rev-vdW-DF2 predicts that the band of the antisymmetric C-H stretch of CH3 bonded to N (the lower in wavenumber of 2 such; 5 modes per cell) at the reacting site after the step O-H* + HfCp(NMe2)3 → O-Hf(C5H5)(NMe2)2* + HNMe2 on hydroxylated α-cristobalite SiO2(101) (single silanols, 4.9 OH/nm²) (lateral cell size 1.6 nm²) (remark: such values missed their lab check in r2SCAN+rVV10; the product may have lower forms) has an intensity-weighted mean harmonic frequency of 2922 cm^-1.

rev-vdW-DF2 gives the band of the O-H stretch of hydrogen-bonded OH bonded to two Hf (one mode per cell) at the reacting site before the step O-H* + O-HfCl3* → (O)2HfCl2* + HCl (earlier: HfCl4 binds at O-H and loses Cl as HCl) on OH-covered monoclinic HfO2(-111) (2.3 terminal OH nm⁻², 2.3 bridging OH nm⁻²) (lateral cell size 1.3 nm²) (remark: such values missed their lab check in r2SCAN+rVV10) a harmonic vibrational frequency of 2891 cm^-1.

DFT-PBEsol gives the band of the Si-H stretch of SiH bonded to Cl and two Si (one mode per cell) at the reacting site before the step Cl* + H* → HCl(g) (with both atoms from the first of two neighbouring top atoms that aren't dimerised (SiH-Cl and SiH-H); each site atom also has an outer H) on H/Si(001)-(2×1) (fully covered apart from the reacting sites) (lateral cell size 2.4 nm²) a harmonic vibrational frequency of 2057 cm^-1.

HSE06 at r2SCAN's lattice predicts that the nitrogen-nitrogen pair (N_C–N_C) in 4H-SiC [P63mc] (4H polytype, charge 0, Cs symmetry, local vibrational mode: the 2nd highest of 2, in a phonon gap) (remark: its lab check passed, but had no case like this) has a harmonic frequency of 678 cm^-1.

ωB97X-D3(BJ) gives gaseous PFBr2⁺ (doublet, cation of: dibromofluorophosphine) an ω_1 (harmonic, 6 modes in ascending order) of 130 cm^-1, an ω_2 (harmonic, 6 modes in ascending order) of 240 cm^-1, an ω_3 (harmonic, 6 modes in ascending order) of 273 cm^-1, an ω_4 (harmonic, 6 modes in ascending order) of 422 cm^-1, an ω_5 (harmonic, 6 modes in ascending order) of 567 cm^-1 and an ω_6 (harmonic, 6 modes in ascending order) of 980 cm^-1.

DFT-PBEsol gives the band of the rock of CH3 bonded to N (the highest in wavenumber of 3 such; 3 modes per cell) at the reacting site after the step N-H* + Hf(NMe2)4 → N-Hf(NMe2)3* + HNMe2 on AlN(10-10) slab with a single H adsorbed on every top-layer N and a single NH2 on every top-layer Al (lateral cell size 0.9 nm²) (remark: the product may have lower forms) an intensity-weighted mean harmonic frequency of 1213 cm^-1.

HSE06 at r2SCAN's lattice gives Si on Zn's site in wurtzite ZnO [P63mc] (charge +2, C3v symmetry, local vibrational mode: the 3rd highest of 3, mostly of atoms other than the defect's Si) (remark: its lab check passed, but had no case like this) a harmonic frequency of 784 cm^-1.

DFT (r2SCAN) gives the beryllium-hydrogen pair (Be_C–H_i) in cubic diamond (C) (charge -1, Cs symmetry, local vibrational mode: the 3rd highest of 3) a harmonic frequency of 1410 cm^-1 and a harmonic frequency with the defect's H replaced by D of 1398 cm^-1.